First-principles data

Crystal; Symmetry; System; Theory; Remark; Result
ordered PbSe₀.₅Te₀.₅; R3m, No. 160; cell parameters taken from Hg₂SeTe; PBE; without LO-TO splitting; highest Γ-point phonon frequency 134 cm^-1
ordered W₀.₅Mo₀.₅S₀.₂₅Se₁.₇₅; Pm, No. 6; ε_biax = +1.5% in the (001) plane; r2SCAN+D3(BJ); -; CBM effective mass 0.72 m_0
Mo5B2Si; I4/mcm; -; revPBE; -; density of states within about 0.4 eV of the Fermi energy 0.623 states/eV per atom
Zn₂SbTaAs₄; Pmm2, No. 25; -; MACE-MPA-0 (machine-learned potential); -; lowest optical-branch frequency at the BZ center (negative for an imaginary mode) 40.53 cm^-1